Computed values

| Compound | Space group | Theory | Result |
|---|---|---|---|
| Mn7CdO12 | Im-3, #204 | r²SCAN+U | Cd 4d electron count per atom (filled states) 10; occupied Cd 4d band centre relative to EF -8.60 eV; Mn 3d electron count per atom (filled states) 4.9; occupied Mn 3d band centre relative to EF -4.69 eV; O 2p electron count per atom (filled states) 5.1; occupied O 2p band centre relative to EF -4.39 eV |
| Pt2La3 | R-3, #148 | r²SCAN | imaginary dielectric function ε2 (interband only) at 3 eV 7.5; imaginary dielectric function ε2 (interband only) at 5 eV 7.8 |
| Mg3ZnSn3 | Cmmm | r²SCAN | shortest Zn–Sn bond length 2.85 Å; shortest Mg–Zn bond length 2.93 Å; closest Sn–Sn contact distance 3.10 Å |
| Ba3P2O | Pbam, #55 | r²SCAN+rVV10 shifted to the HSE06 gap | refractive index n along [100] at λ = 589 nm 2.95; refractive index along the b axis at 589 nm 3.14; refractive index nc at 589 nm 3.08 |